Calculated properties

MACE-MPA-0 (machine-learned potential) predicts that the (110) surface of Cs2ZrCl4Br2 (space group C2/m) (12.7 Å film) has a surface energy of 0.10 J/m².